| Formula | System | Method | Remark | Result |
|---|---|---|---|---|
| gaseous IrI(CO)2 | name: dicarbonyliodoiridium | CCSD(T)//ωB97X-D3(BJ) | not checked against measurements | vertical ionization energy 9.30 eV; adiabatic ionization energy 9.00 eV; adiabatic electron affinity 2.24 eV |
| gaseous Ga(acac)3 | name: tris(acetylacetonato)gallium | ωB97M-V//ωB97X-D3(BJ) | not checked against measurements | vertical ionization energy 8.17 eV; adiabatic ionization energy 7.51 eV; adiabatic electron affinity 0.10 eV; anion vertical detachment energy 0.56 eV |
| gaseous MoClBr2 | name: dibromochloromolybdenum | B2GP-PLYP-D3(BJ)//ωB97X-D3(BJ) | not checked against measurements | vertical ionization energy 8.73 eV; adiabatic ionization energy 8.58 eV; vertical electron affinity 1.88 eV; adiabatic electron affinity 2.52 eV; anion vertical detachment energy 3.08 eV |
| gaseous HfCp(NH2) | name: amido(cyclopentadienyl)hafnium | r²SCAN-D4//ωB97X-D3(BJ) | not checked against measurements | vertical ionization energy 6.27 eV; adiabatic ionization energy 5.84 eV; vertical electron affinity 0.31 eV; adiabatic electron affinity 0.35 eV; anion vertical detachment energy 0.33 eV |
| gaseous NbF5(OH2) | name: aquapentafluoroniobium | ωB97M-V//ωB97X-D3(BJ) | not checked against measurements; probably too low, as the hole spreads too widely | vertical ionization energy 14.06 eV |
| gaseous AlMe3(PH3) | name: trimethyl(phosphine)aluminium | PBE0-D3(BJ)//ωB97X-D3(BJ) | not checked against measurements | vertical ionization energy 8.86 eV; adiabatic ionization energy 8.02 eV |
| gaseous SbHMe | name: hydrido(methyl)antimony | CCSD(T)//ωB97X-D3(BJ) | not checked against measurements | vertical ionization energy 8.01 eV; adiabatic ionization energy 7.99 eV; vertical electron affinity 1.02 eV; adiabatic electron affinity 1.10 eV; anion vertical detachment energy 1.08 eV |
| gaseous LuH2 | name: lutetium dihydride | CCSD(T)//ωB97X-D3(BJ) | not checked against measurements | vertical ionization energy 6.41 eV; adiabatic ionization energy 6.38 eV; vertical electron affinity 1.03 eV; adiabatic electron affinity 1.15 eV; anion vertical detachment energy 1.19 eV |